DFT results

WC+SOC gives MgTe [Fm-3m] (+4.5% biaxial strain in the (111) plane) a calculated band gap of 0.00 eV. When unstrained MgTe (phase not stated) is measured, the band gap is 3.6 eV.

AM05 gives brownmillerite In₂Sr₂O₅ [#46] (+2% [001] uniaxial strain) a calculated min. direct gap of 1.105 eV.